{"compound": "sinoite (Si2N2O)", "system": "P-P pair (PSi–PSi)", "method": "HSE06", "remark": "shallow levels aren't counted", "highest stable charge state [e]": 2}
{"compound": "Ge4Se3S", "space_group": "Pmn21", "system": "neutral S vacancy, S-rich", "method": "r²SCAN", "remark": "Another defect let the crystal relax to a form that is 28 meV per atom lower, so the crystal is unstable at 0 K, and these numbers are for the undistorted form", "formation energy before geometry optimization [eV]": 2.80, "change in total magnetic moment [μ_B]": 0.0}
{"compound": "TiSnO4(110) slab", "space_group": "I4_1md", "system": "terminated by 2 O, with TiSn beneath, from the bulk band edges", "method": "r²SCAN", "ionisation energy [eV]": 7.88}
{"compound": "Ru2CrGe(111) slab", "space_group": "Fm-3m", "system": "terminated by half a layer of Ru, with Ge beneath, from the bulk band edges", "method": "HSE06", "electron affinity χ [eV]": 3.66}
{"compound": "diamond cubic Si", "space_group": "Fd-3m", "system": "Si-P pair (Si_i–P_Si)", "method": "HSE06", "remark": "P_Si–Si_i(+1) has rearranged away from the named sites", "binding energy E_b for E_F at the VBM (energy cost of separating the pair) [eV]": -0.63}
{"compound": "berndtite (SnS2)", "space_group": "P-3m1", "system": "S vacancy (Va_S) diffusion, ion charge: -2, path: the easiest", "method": "r2SCAN+rVV10 on a learned potential's paths", "barrier height for migration [eV]": 1.28}
{"compound": "keutschite (AgCu2AsS4)", "system": "(110) surface, S-terminated, with 2 Cu beneath, from the bulk band edges", "method": "r²SCAN", "ionisation energy [eV]": 5.84}
{"compound": "Co2Sn3Te3(11-20) slab", "space_group": "R-3", "system": "terminated by half a layer of Te, with 2 Sn beneath, from the bulk band edges", "method": "r²SCAN", "ionisation energy [eV]": 4.87}